Compound & System & Method & Remark & Lowest-formation-energy charge state with the Fermi level at the valence band edge of 4H-SiC [e] & q(EF = EC), 4H-SiC [e] \\
\hline
a C vacancy near the interface of SiO2 on the polar faces of 4H-SiC (model 3) & 0.7 Å into the 4H-SiC from interface 2, the C face, (000-1), of 4H-SiC against SiO2, at a site bonded to 4 Si & TASK & one site in one model; shallow levels aren't counted; the defect moves or rebonds away from this site; includes a wider rearrangement of the stack & 2 & 0.00 \\
carbon interstitial (C_i) in the vicinity of the Al2O3–4H-SiC(0001) interface & 1.0 Å into the amorphous Al2O3 from interface 1, the Si face, (0001), of 4H-SiC against Al2O3, bonded to 1 O + 1 Si at charge +2, bonded to 1 Al + 1 H + 1 O + 1 Si at charge -2 & r²SCAN & one site in one model; shallow levels aren't counted; includes a wider rearrangement of the stack; the defect moves or rebonds away from this site & 2 & -2 \\